DFT results

| Crystal | Space group | experimental value | Theory | ρ(300 K) [micro-ohm cm] |
|---|---|---|---|---|
| KBi2 | Fd-3m | - | GGA-PBEsol | 26.9 |
| Pt4AlSi | P4/nmm | - | r2SCAN meta-GGA | 2.8 |
| Nb5Si3 | I4/mcm | resistivity = 40 μΩ cm | r2SCAN meta-GGA | 25.4 |
| Ta2MoOs | Fm-3m | - | GGA-PBEsol | 7.3 |
| Rh2Sb | Fm-3m | - | GGA-PBEsol | 5.2 |